Computed values

Within r2SCAN, orthorhombic Mg₂Pt₅Au in Pbam is found to have a 5d orbital population per Pt atom (occupied states) of 9.1, a centroid of the occupied Pt 5d PDOS (E_F = 0) of -3.08 eV, a 5d orbital population per Au atom (occupied states) of 9.7 and a centroid of the occupied Au 5d PDOS (E_F = 0) of -4.74 eV. tetragonal Sc₅Co₄Pt in P4/mmm was studied in r2SCAN, where its 3d orbital population per Sc atom (occupied states) equals 2.0, its centroid of the occupied Sc 3d PDOS (E_F = 0) equals -1.82 eV, its 3d orbital population per Co atom (occupied states) equals 7.9, its centroid of the occupied Co 3d PDOS (E_F = 0) equals -1.65 eV, its 5d orbital population per Pt atom (occupied states) equals 9.0 and its centroid of the occupied Pt 5d PDOS (E_F = 0) equals -3.88 eV. monoclinic CeRuSi₂ in P2₁/m was studied in r2SCAN, where its 5d orbital population per Ce atom (occupied states) equals 2.4, its centroid of the occupied Ce 5d PDOS (E_F = 0) equals -2.65 eV, its 4f orbital population per Ce atom (occupied states) equals 1.1, its centroid of the occupied Ce 4f PDOS (E_F = 0) equals -0.46 eV, its 4d orbital population per Ru atom (occupied states) equals 7.5 and its centroid of the occupied Ru 4d PDOS (E_F = 0) equals -2.84 eV. monoclinic K₃Sm₂SbTe₆ in C2/m was studied in r²SCAN+rVV10, where its 5s orbital population per Te atom (occupied states) equals 1.8, its normalized first moment of the occupied Te 5s projected density of states about the VBM equals -10.04 eV, its 5p orbital population per Te atom (occupied states) equals 4.8 and its normalized first moment of the occupied Te 5p projected density of states about the VBM equals -1.48 eV. Within r²SCAN+U, monoclinic Li₂Ni(CO₃)₂ in P2₁/c is found to have a 3d orbital population per Ni atom (occupied states) of 8.2, a normalized first moment of the occupied Ni 3d projected density of states about the VBM of -2.62 eV, a 2p orbital population per C atom (occupied states) of 1.4, a normalized first moment of the occupied C 2p projected density of states about the VBM of -6.60 eV, a 2p orbital population per O atom (occupied states) of 4.8 and a normalized first moment of the occupied O 2p projected density of states about the VBM of -3.74 eV. tetragonal Sr₂Ti₂SbAsOF₂ in I4mm was studied in r2SCAN, where its 2p orbital population per F atom (occupied states) equals 5.8 and its normalized first moment of the occupied F 2p projected density of states about the VBM equals -6.42 eV. tetragonal Fe₂GaSi in P4/mmm was studied in r2SCAN, where its 3p orbital population per Si atom (occupied states) equals 2.8 and its centroid of the occupied Si 3p PDOS (E_F = 0) equals -5.06 eV. Co7Ir3 in C2/m was studied in r2SCAN, where its 3d orbital population per Co atom (occupied states) equals 7.7, its centroid of the occupied Co 3d PDOS (E_F = 0) equals -2.99 eV, its 5d orbital population per Ir atom (occupied states) equals 8.1 and its centroid of the occupied Ir 5d PDOS (E_F = 0) equals -3.50 eV. Within r2SCAN, monoclinic ordered Hf₀.₇₅Zr₀.₂₅Si in Pm is found to have a 5d orbital population per Hf atom (occupied states) of 3.3, a centroid of the occupied Hf 5d PDOS (E_F = 0) of -2.71 eV, a 4d orbital population per Zr atom (occupied states) of 3.3, a centroid of the occupied Zr 4d PDOS (E_F = 0) of -2.53 eV, a 3p orbital population per Si atom (occupied states) of 2.9 and a centroid of the occupied Si 3p PDOS (E_F = 0) of -4.06 eV. Sc4Sb2TeSe in P2/m was studied in r2SCAN, where its 5s orbital population per Te atom (occupied states) equals 1.7, its centroid of the occupied Te 5s PDOS (E_F = 0) equals -12.89 eV, its 5p orbital population per Te atom (occupied states) equals 4.7, its centroid of the occupied Te 5p PDOS (E_F = 0) equals -4.51 eV, its 4p orbital population per Se atom (occupied states) equals 4.8 and its centroid of the occupied Se 4p PDOS (E_F = 0) equals -4.88 eV. π-gadolinium borate in C2/c was studied in r2SCAN, where its 5d orbital population per Gd atom (occupied states) equals 1.1, its normalized first moment of the occupied Gd 5d projected density of states about the VBM equals -2.67 eV, its 4f orbital population per Gd atom (occupied states) equals 7.1, its normalized first moment of the occupied Gd 4f projected density of states about the VBM equals -2.13 eV, its 2p orbital population per B atom (occupied states) equals 1.0 and its normalized first moment of the occupied B 2p projected density of states about the VBM equals -5.10 eV. Within r²SCAN+rVV10, tetragonal Ba₈Bi₅Br in I-4 is found to have a 4p orbital population per Br atom (occupied states) of 5.8 and a normalized first moment of the occupied Br 4p projected density of states about the VBM of -4.81 eV. Within r2SCAN, Pd5Al2Ge in Pbam is found to have a 4p orbital population per Ge atom (occupied states) of 2.7 and a centroid of the occupied Ge 4p PDOS (E_F = 0) of -4.62 eV. tetragonal TiTaMn₂ in P4/mmm was studied in r2SCAN, where its 3d orbital population per Ti atom (occupied states) equals 2.9, its centroid of the occupied Ti 3d PDOS (E_F = 0) equals -1.74 eV, its 5d orbital population per Ta atom (occupied states) equals 4.1, its centroid of the occupied Ta 5d PDOS (E_F = 0) equals -2.46 eV, its 3d orbital population per Mn atom (occupied states) equals 6.0 and its centroid of the occupied Mn 3d PDOS (E_F = 0) equals -1.54 eV. tetragonal Sr₂Rh₄InGa₃ in P-4m2 was studied in r2SCAN, where its 4s orbital population per Ga atom (occupied states) equals 1.3, its centroid of the occupied Ga 4s PDOS (E_F = 0) equals -6.61 eV, its 4p orbital population per Ga atom (occupied states) equals 2.1 and its centroid of the occupied Ga 4p PDOS (E_F = 0) equals -2.73 eV. tetragonal Y₄ZnIn₃ in P4/mmm was studied in r2SCAN, where its 4d orbital population per Y atom (occupied states) equals 2.2, its centroid of the occupied Y 4d PDOS (E_F = 0) equals -1.89 eV, its 3d orbital population per Zn atom (occupied states) equals 9.9, its centroid of the occupied Zn 3d PDOS (E_F = 0) equals -7.28 eV, its 5s orbital population per In atom (occupied states) equals 1.2 and its centroid of the occupied In 5s PDOS (E_F = 0) equals -5.84 eV. rhombohedral KTlPb₂Cl₆ in R3 was studied in r²SCAN+rVV10, where its 3p orbital population per K atom (occupied states) equals 6.0, its normalized first moment of the occupied K 3p projected density of states about the VBM equals -12.19 eV, its 6s orbital population per Tl atom (occupied states) equals 2.0, its normalized first moment of the occupied Tl 6s projected density of states about the VBM equals -3.28 eV, its 6p orbital population per Tl atom (occupied states) equals 0.7 and its 6s orbital population per Pb atom (occupied states) equals 2.0. orthorhombic LaRh₅Si₂ in Immm was studied in r2SCAN, where its 5d orbital population per La atom (occupied states) equals 2.0, its centroid of the occupied La 5d PDOS (E_F = 0) equals -2.67 eV, its 4f orbital population per La atom (occupied states) equals 0.2, its centroid of the occupied La 4f PDOS (E_F = 0) equals -1.74 eV, its 4d orbital population per Rh atom (occupied states) equals 8.3 and its centroid of the occupied Rh 4d PDOS (E_F = 0) equals -2.58 eV. CsCu2I2Cl in P21/m was studied in r²SCAN+rVV10, where its 3p orbital population per Cl atom (occupied states) equals 5.7 and its normalized first moment of the occupied Cl 3p projected density of states about the VBM equals -3.59 eV. hexagonal MoMnSi in P-62m was studied in r2SCAN, where its 4d orbital population per Mo atom (occupied states) equals 5.5, its centroid of the occupied Mo 4d PDOS (E_F = 0) equals -2.86 eV, its 3d orbital population per Mn atom (occupied states) equals 5.8, its centroid of the occupied Mn 3d PDOS (E_F = 0) equals -2.78 eV, its 3p orbital population per Si atom (occupied states) equals 3.0 and its centroid of the occupied Si 3p PDOS (E_F = 0) equals -4.32 eV. monoclinic V₂Se₉ in C2/c was studied in r²SCAN+rVV10, where its 3d orbital population per V atom (occupied states) equals 3.9, its normalized first moment of the occupied V 3d projected density of states about the VBM equals -1.77 eV, its 4p orbital population per Se atom (occupied states) equals 4.2 and its normalized first moment of the occupied Se 4p projected density of states about the VBM equals -3.23 eV. tetragonal LaYF₆ in P4₂/m was studied in r2SCAN, where its 2p orbital population per F atom (occupied states) equals 5.5 and its normalized first moment of the occupied F 2p projected density of states about the VBM equals -1.14 eV. Within r²SCAN+rVV10, hexagonal Tb₅CuBi₃ in P-62m is found to have a 5d orbital population per Tb atom (occupied states) of 2.3, a centroid of the occupied Tb 5d PDOS (E_F = 0) of -2.00 eV, a 3d orbital population per Cu atom (occupied states) of 9.7, a centroid of the occupied Cu 3d PDOS (E_F = 0) of -3.43 eV, a 6s orbital population per Bi atom (occupied states) of 1.6 and a centroid of the occupied Bi 6s PDOS (E_F = 0) of -11.39 eV. C15H14N2OSe in P-1 was studied in r²SCAN+rVV10, where its 2p orbital population per C atom (occupied states) equals 2.7, its normalized first moment of the occupied C 2p projected density of states about the VBM equals -6.06 eV, its 1s orbital population per H atom (occupied states) equals 0.6, its normalized first moment of the occupied H 1s projected density of states about the VBM equals -6.71 eV, its 2p orbital population per O atom (occupied states) equals 4.1 and its normalized first moment of the occupied O 2p projected density of states about the VBM equals -5.73 eV. tetragonal Cs₃PCl₇ in P4/mbm was studied in r²SCAN+rVV10, where its 5p orbital population per Cs atom (occupied states) equals 6.0, its normalized first moment of the occupied Cs 5p projected density of states about the VBM equals -7.41 eV, its 3p orbital population per P atom (occupied states) equals 2.4, its 3p orbital population per Cl atom (occupied states) equals 5.5 and its normalized first moment of the occupied Cl 3p projected density of states about the VBM equals -2.73 eV. Within r²SCAN+rVV10, monoclinic C₅H₁₁CuNO₇S in P2₁ is found to have a 2p orbital population per C atom (occupied states) of 2.3, a normalized first moment of the occupied C 2p projected density of states about the VBM of -6.15 eV, a 2p orbital population per O atom (occupied states) of 4.9, a normalized first moment of the occupied O 2p projected density of states about the VBM of -4.49 eV, a 3p orbital population per S atom (occupied states) of 4.0 and a normalized first moment of the occupied S 3p projected density of states about the VBM of -2.35 eV. Within r2SCAN, hexagonal LaPd₅ in P6/mmm is found to have a 5d orbital population per La atom (occupied states) of 1.8, a centroid of the occupied La 5d PDOS (E_F = 0) of -2.69 eV, a 4f orbital population per La atom (occupied states) of 0.2, a centroid of the occupied La 4f PDOS (E_F = 0) of -2.06 eV, a 4d orbital population per Pd atom (occupied states) of 9.3 and a centroid of the occupied Pd 4d PDOS (E_F = 0) of -2.63 eV. Rb2CaVF6 in Fm-3m was studied in r²SCAN+U, where its 4p orbital population per Rb atom (occupied states) equals 6.0, its normalized first moment of the occupied Rb 4p projected density of states about the VBM equals -11.90 eV, its 3d orbital population per V atom (occupied states) equals 3.4, its normalized first moment of the occupied V 3d projected density of states about the VBM equals -0.80 eV, its 2p orbital population per F atom (occupied states) equals 5.8 and its normalized first moment of the occupied F 2p projected density of states about the VBM equals -6.03 eV. tetragonal Ba₄SnP in P4/mmm was studied in r2SCAN, where its 5p orbital population per Ba atom (occupied states) equals 6.0, its centroid of the occupied Ba 5p PDOS (E_F = 0) equals -14.61 eV, its 5s orbital population per Sn atom (occupied states) equals 1.7, its centroid of the occupied Sn 5s PDOS (E_F = 0) equals -6.61 eV, its 5p orbital population per Sn atom (occupied states) equals 4.4 and its centroid of the occupied Sn 5p PDOS (E_F = 0) equals -1.19 eV. trigonal NiFe₂I₆Br₂ in P-3 was studied in r²SCAN+U+rVV10, where its 4p orbital population per Br atom (occupied states) equals 5.4 and its normalized first moment of the occupied Br 4p projected density of states about the VBM equals -1.73 eV. hexagonal Sc₁₀Ga₃Te₃ in P-62m was studied in r2SCAN, where its 5s orbital population per Te atom (occupied states) equals 1.6, its centroid of the occupied Te 5s PDOS (E_F = 0) equals -13.07 eV, its 5p orbital population per Te atom (occupied states) equals 4.4 and its centroid of the occupied Te 5p PDOS (E_F = 0) equals -4.85 eV. Within r²SCAN+rVV10, Fr2Mg2Po3 in C2/m is found to have a 6p orbital population per Po atom (occupied states) of 5.3 and a normalized first moment of the occupied Po 6p projected density of states about the VBM of -1.72 eV.